First-principles data

| compound | case | functional | remark | ¹¹⁵In nuclear quadrupole coupling constant (C_Q) [MHz] |
|---|---|---|---|---|
| low-density a-InGaZnO4 (ρ = 5.53 g/cm³) | In atom (bonded to 5 O and 1 H; to 5 O without the defect; 2.02 Å from the defect) at interstitial H (charge -1; as H on metal; nearest metals In at 1.9 Å, In at 2.0 Å, Zn at 2.2 Å, Ga at 3.2 Å and Zn at 3.3 Å) | HSE06 on r2SCAN geometries | such values missed their lab check, which had only other elements; a learned potential made the glass; usually not the lowest form at this charge | -174 |